Computed values

We ran r2SCAN on CeFeSi (P4/nmm) and found that its net magnetic moment is 0.00 μB/atom.
We ran r2SCAN on Li2Ta3N5 (C2/m) and found that its net magnetic moment is 0.00 μB/atom.
When CaPtGa5 (P4/mmm) is calculated with r2SCAN, the net magnetic moment is 0.00 μB/atom.
When TbTcAl (Imma) is calculated with r2SCAN (remark: 4f moments left out), the net magnetic moment is 0.00 μB/atom.
We ran r2SCAN+rVV10 on ZrNbAl6 (P4/mmm) and found that its net magnetic moment is 0.00 μB/atom.
We ran r2SCAN on Co2Si (dicobalt silicide) (Amm2) and found that its net magnetic moment is 0.74 μB/atom.
We ran HSE06+D3 on AgIn3As2Te2 (P-4m2) and found that its net magnetic moment is 0.00 μB/atom.
When Cu3PSe2S2 (Pmn21) is calculated with HSE06, the net magnetic moment is 0.00 μB/atom.
We ran r2SCAN on Sn2(PO4)Cl (stannous chlorophosphate) (Ama2) and found that its net magnetic moment is 0.00 μB/atom.
When K2PdAs2 (Cmcm) is calculated with r2SCAN+rVV10, the net magnetic moment is 0.00 μB/atom.
When Cd2Si2AsP3 (C2) is calculated with HSE06, the net magnetic moment is 0.00 μB/atom.
When AgMg4Ti5O16 (P1) is calculated with r2SCAN, the net magnetic moment is 0.00 μB/atom.